Calculated properties

AlPt (Pm-3m), in the NiAl lattice by GGA-PBEsol => average nearest-neighbour interatomic distance 2.483 Å, ⟨d⟩ from the Pt site to its 8 NNs 2.483 Å
NbVC2 (P4/mmm), in the TaNbC2 lattice by GGA-PBE => average nearest-neighbour interatomic distance 2.238 Å, ⟨d⟩ from the V site to its 6 NNs 2.240 Å
MnTi2O4 (Fd-3m), +1.5% uniaxial strain along [110], other dimensions held by GGA-PBEsol => average nearest-neighbour interatomic distance 2.004 Å, shortest center-to-vertex distance in the Mn coordination polyhedron 1.988 Å, maximum first-shell bond length around manganese 1.989 Å
theta-alumina (C2/m), +1.5% (001) biaxial strain, out-of-plane dimension fixed by GGA-PBE => average nearest-neighbour interatomic distance 1.814 Å, shortest center-to-vertex distance in the Al coordination polyhedron 1.778 Å, maximum first-shell bond length around aluminum 2.047 Å